DFT results

compound & symmetry & case & theory & remark & result & experimental value \\
\hline
Pb$_{5}$Se$_{6}$Sn & P$\bar{3}$m1 & +1% biaxial strain in the (11-20) plane & DFT-HSE06 & - & theoretical energy band gap 0.5 eV & - \\
Sc3PtAu2 & P4/mmm & on the lattice of Sc3PtNi2 & optB88-vdW+SOC & doubtful & DOS within ~0.2 eV of E$_{F}$ 0.716 states/eV per atom & - \\
LaInS2 & R-3m & -1.5% biaxial strain in the (0001) plane & DFT-HSE06 & - & CBM effective mass 0.99 m0 & - \\
Ag$_{2}$CuPdSn$_{2}$ & Immm & - & DFT-PBEsol & - & formation energy -0.1 eV atom⁻¹ & - \\
chalcopyrite AgInSe2 & I-42d & - & DFT-PBEsol & - & a-axis lattice constant 6.064 Å; lattice parameter c 11.88 Å; ρ$_{calc}$ 5.785 g/cm3; mean NN distance 2.608 Å & a = 6.102, c = 11.69 Å (chalcopyrite, 298 K), density 5.81 g/cm³ (chalcopyrite, X-ray) \\
AlHgScSe$_{2}$Te$_{2}$ & C2 & - & WC & - & theoretical energy band gap 0.8 eV & - \\
TiAlO3 & Pnma & +4.5% biaxial strain in the (001) plane & SCAN & - & net magnetization 0.2 Bohr magnetons per atom & - \\
CoCu4Al7 & Cmm2 & - & DFT-PBEsol & - & DOS within ~0.4 eV of E$_{F}$ 0.411 states/eV per atom & - \\
SrLa2Cu3Ag3 & P-62m & -0.8% uniaxial strain along [11-20] & DFT-r2SCAN & - & DOS within ~0.2 eV of E$_{F}$ 0.620 states/eV per atom; elastic strain energy 0.174 meV atom⁻¹; applied uniaxial stress (σ > 0 for tension) -0.307 GPa & - \\
SrTiSb & I4/mmm & - & DFT-r2SCAN & - & DOS within ~0.2 eV of E$_{F}$ 0.971 states/eV per atom & - \\
GeRuTa & P$\bar{6}$m2 & - & MS-B86bl & - & formation energy -0.4 eV atom⁻¹ & - \\
GdAu2Mg & Fm-3m & - & DFT-PBEsol & - & ρ$_{calc}$ 11.71 g/cm3; mean NN distance 2.982 Å; a-axis lattice constant 6.886 Å; mean distance between the magnesium site and the 8 closest atoms 2.982 Å & - \\